Q: What does r2SCAN give for Y₃Tl(100) surface (Pm3̄m) (remark: on the YTl side of (100), with the saddle 0.08 eV below the gas)?
A: The r2SCAN activation energy for NH₃ dissociation from the gas phase is 0.00 eV.

Task: estimate the r2SCAN result for B33 HfNi(010) surface (remark: on (010), with the saddle 0.43 eV below the gas).
Answer: r2SCAN activation energy for NH₃ dissociation from the gas phase 0.00 eV

Q: What does r2SCAN give for MgGa₂SiAs₄(102) surface (I4̄2m) (remark: on (102), with the saddle 0.41 eV below the gas)?
A: The r2SCAN activation energy for NH₃ dissociation from the gas phase is 0.00 eV.

Task: estimate the r2SCAN result for Ti₃NbIn₂N₂(101̄0) surface (P3m1) (remark: on the first side of (10−10)).
Answer: r2SCAN activation energy for NH₃ dissociation from the gas phase 0.00 eV

Q: What does r2SCAN give for the (017) surface of Y3Ni4P4 (Immm) (remark: on (017), with the saddle 0.22 eV below the gas)?
A: The r2SCAN activation energy for NH₃ dissociation from the gas phase is 0.00 eV.

Q: What does r2SCAN give for Sc₂InS(101̄0) surface (P6₃/mmc) (remark: on (10−10), with the saddle 0.14 eV below the gas)?
A: The r2SCAN activation energy for NH₃ dissociation from the gas phase is 0.00 eV.

Q: What does r2SCAN give for Nb₃SiC(130) surface (Cmcm) (remark: on (130), with the saddle 0.09 eV below the gas)?
A: The r2SCAN activation energy for NH₃ dissociation from the gas phase is 0.00 eV.

Task: estimate the r2SCAN result for the (201) surface of Nb4O5 (P42/nmc) (remark: on (201), with the saddle 0.54 eV below the gas).
Answer: r2SCAN activation energy for NH₃ dissociation from the gas phase 0.00 eV

Q: What does r2SCAN give for the (110) surface of Sc2NbN3 (I4/mmm) (remark: on (110), with the saddle 0.12 eV below the gas)?
A: The r2SCAN activation energy for NH₃ dissociation from the gas phase is 0.00 eV.

Task: estimate the r2SCAN result for the (011) surface of Li4Tb3Sn4 (Immm) (remark: on (011), with the saddle 0.05 eV below the gas).
Answer: r2SCAN activation energy for NH₃ dissociation from the gas phase 0.00 eV

Task: estimate the r2SCAN result for Sc₃Si₂(211) surface (P4/mbm) (remark: on (211), with the saddle 0.88 eV below the gas).
Answer: r2SCAN activation energy for NH₃ dissociation from the gas phase 0.00 eV

Q: What does r2SCAN give for the (01-18) surface of Tm4S3 (R-3m) (remark: on (01−18), with the saddle 0.28 eV below the gas)?
A: The r2SCAN activation energy for NH₃ dissociation from the gas phase is 0.00 eV.

Task: estimate the r2SCAN result for Sc₄SbS₃(011̄8) surface (R3̄m) (remark: on (01−18), N next to Sc, H to Sb and Sc).
Answer: r2SCAN activation energy for NH₃ dissociation from the gas phase 0.64 eV, DFT-r2SCAN reaction barrier for NH₃ dissociation from the adsorbed molecular precursor 1.62 eV and ETS for NH₃ dissociation in r2SCAN 0.637 eV

Q: What does r2SCAN give for La₂Zn₇Al(112) surface (P4̄m2) (remark: on (112), N next to La, H to La and Zn)?
A: The r2SCAN activation energy for NH₃ dissociation from the gas phase is 0.32 eV, the DFT-r2SCAN reaction barrier for NH₃ dissociation from the adsorbed molecular precursor is 1.20 eV and the ETS for NH₃ dissociation in r2SCAN is 0.321 eV.

Q: What does r2SCAN give for Sc₆Se₅(101̄) surface (C2/m) (remark: on (10−1), with the saddle 0.10 eV below the gas)?
A: The r2SCAN activation energy for NH₃ dissociation from the gas phase is 0.00 eV.

Task: estimate the r2SCAN result for La₃ZnO(101) surface (Imma) (remark: on the La side of (101), with the saddle 0.09 eV below the gas).
Answer: r2SCAN activation energy for NH₃ dissociation from the gas phase 0.00 eV

Task: estimate the r2SCAN result for Sc₂SbS(101̄4) surface (R3̄m) (remark: on (10−14), N next to Sc, H to Sb and Sc).
Answer: r2SCAN activation energy for NH₃ dissociation from the gas phase 0.62 eV, DFT-r2SCAN reaction barrier for NH₃ dissociation from the adsorbed molecular precursor 1.65 eV and ETS for NH₃ dissociation in r2SCAN 0.625 eV

Q: What does r2SCAN give for HfTi₂P(130) surface (Cmcm) (remark: on (130), with the saddle 0.67 eV below the gas)?
A: The r2SCAN activation energy for NH₃ dissociation from the gas phase is 0.00 eV.

Q: What does r2SCAN give for Y₃FeGe₃(201̄) surface (C2/m) (remark: on (20−1), with the saddle 0.20 eV below the gas)?
A: The r2SCAN activation energy for NH₃ dissociation from the gas phase is 0.00 eV.

Task: estimate the r2SCAN result for Hf₃GeN(130) surface (Cmcm) (remark: on (130), with the saddle 0.56 eV below the gas).
Answer: r2SCAN activation energy for NH₃ dissociation from the gas phase 0.00 eV

Task: estimate the r2SCAN result for Sc₃SiS₂(103) surface (Immm) (remark: on (103), N next to Sc, H to Sc and Si).
Answer: r2SCAN activation energy for NH₃ dissociation from the gas phase 0.11 eV, DFT-r2SCAN reaction barrier for NH₃ dissociation from the adsorbed molecular precursor 1.05 eV, ETS for NH₃ dissociation in r2SCAN 0.111 eV and r2SCAN final-state (FS) energy of NH₃ split into neighbouring adsorbates -0.39 eV

Q: What does r2SCAN give for Zr₅CrSb₂(100) surface (I4/mcm) (remark: on (100), with the saddle 0.60 eV below the gas)?
A: The r2SCAN activation energy for NH₃ dissociation from the gas phase is 0.00 eV.

Q: What does r2SCAN give for Ba₇In₃O₂(001) surface (I4/mmm) (remark: on (001), N next to Ba, H to Ba and In)?
A: The r2SCAN activation energy for NH₃ dissociation from the gas phase is 0.73 eV, the DFT-r2SCAN reaction barrier for NH₃ dissociation from the adsorbed molecular precursor is 1.29 eV and the ETS for NH₃ dissociation in r2SCAN is 0.733 eV.

Q: What does r2SCAN give for LaAu(010) surface (Cmcm) (remark: on (010), with the saddle 0.04 eV below the gas)?
A: The r2SCAN activation energy for NH₃ dissociation from the gas phase is 0.00 eV.

Q: What does r2SCAN give for ZnCr₂O₄(100) surface (Fd3̄m) (remark: on (100), with the saddle 0.17 eV below the gas)?
A: The r2SCAN activation energy for NH₃ dissociation from the gas phase is 0.00 eV.

Q: What does r2SCAN give for the (0001) surface of Hf2ZrC2 (R-3m) (remark: on (0001), with the saddle 0.70 eV below the gas)?
A: The r2SCAN activation energy for NH₃ dissociation from the gas phase is 0.00 eV.

Task: estimate the r2SCAN result for the (100) surface of Ti7MoN8 (Fm-3m) (remark: on the Ti3MoN4 side of (100), with the saddle 0.07 eV below the gas).
Answer: r2SCAN activation energy for NH₃ dissociation from the gas phase 0.00 eV

Q: What does r2SCAN give for MgHgSi₂As₄(110) surface (I4̄) (remark: on (110), with the saddle 0.52 eV below the gas)?
A: The r2SCAN activation energy for NH₃ dissociation from the gas phase is 0.00 eV.

Q: What does r2SCAN give for Hf₃Mn₂Ga₆(011) surface (Pmmn) (remark: on the Mn side of (011), with the saddle 0.35 eV below the gas)?
A: The r2SCAN activation energy for NH₃ dissociation from the gas phase is 0.00 eV.

Q: What does r2SCAN give for Sc₃PS₂(010) surface (Immm) (remark: on (010), N next to Sc, H to P and Sc)?
A: The r2SCAN activation energy for NH₃ dissociation from the gas phase is 0.56 eV, the DFT-r2SCAN reaction barrier for NH₃ dissociation from the adsorbed molecular precursor is 1.48 eV, the ETS for NH₃ dissociation in r2SCAN is 0.555 eV and the r2SCAN final-state (FS) energy of NH₃ split into neighbouring adsorbates is 0.45 eV.

Task: estimate the r2SCAN result for NbMn₂P₁₂(101̄) surface (C2/c) (remark: on (10−1), with the saddle 0.29 eV below the gas).
Answer: r2SCAN activation energy for NH₃ dissociation from the gas phase 0.00 eV

Task: estimate the r2SCAN result for NiZr₂N₂(110) surface (I4/mmm) (remark: on (110), with the saddle 0.12 eV below the gas).
Answer: r2SCAN activation energy for NH₃ dissociation from the gas phase 0.00 eV